Computed values

- a-SiO₂ with 4.1 Si-CH₃ groups/nm², etch step (*O)3Si(CH3) + H2O(g) → (*O)3Si(OH) + CH4(g) (H2O replacing CH3), reacting Si initially has nearest neighbors O at 1.62, 1.64 and 1.67 Å and C at 1.85 Å and loses its bond to the one at 1.85 Å, 1.45 nm² cell: r2SCAN+rVV10 (remark: one patch of a glass that a learned potential made; one site of one small amorphous model) highest occupied level of the slab relative to the vacuum level before reaction -7.25 eV, position of the slab's lowest empty level prior to reaction, with the vacuum level set to zero -1.11 eV, transition-state shift in the cell's outward dipole moment, referenced to the surface before the step 0.20 e Å
- Si(111), with one H on each top Si atom, etch step (*Si)3SiH + CF3(g) → (*Si)3Si• + CHF3(g) (CF3• taking H), 1.15 nm² cell: r2SCAN+rVV10 (remark: its k-points omit Γ, so the gap may be too wide) highest occupied level of the slab relative to the vacuum level before reaction -5.05 eV, position of the slab's lowest empty level prior to reaction, with the vacuum level set to zero -3.62 eV, position of the slab's highest occupied electronic level after the step and loss of any gaseous product (vacuum level set to zero) -5.06 eV, slab LUMO energy vs. vacuum after reaction, with any gas-phase product removed -3.95 eV